Simulation summary

crystal, system, functional, remark, result
Si3H8(ads) → SiH3SiH2SiH2(ads) + H(ads) on iPr-dad-precovered (0.6 nm⁻²) Ni/Si-terminated NiSi(111), "1.54 nm² cell, iPr-dad: 1,4-diisopropyl-1,4-diazabutadiene", rev-vdW-DF2, "this method missed its lab check on clean surfaces' barriers; an adsorbed state may be short-lived; getting through the layer probably has a higher barrier; no saddle, as the path falls straight to the products; the top lies below the separated reactants or products", "forward barrier on the proposed reaction coordinate, measured from the adsorbed reactant -0.05 eV"
RuCl4* → RuCl3* + Cl* on Ru(0001) precovered with 7.9 NH/nm², 1.02 nm² cell, rev-vdW-DF2, "this method missed its lab check on clean surfaces' barriers; no saddle, and the path may rise further", "forward barrier on the proposed reaction coordinate, measured from the adsorbed reactant 0.28 eV; barrier along the proposed path, relative to the gas-phase reactant -4.48 eV"